[r2SCAN+rVV10] AlTe8V4 [F-43m, cubic]: density = 6.08 g/cm^3
[r2SCAN] Ag3AlBa2In4 [P-4m2, tetragonal]: density = 6.72 g/cm^3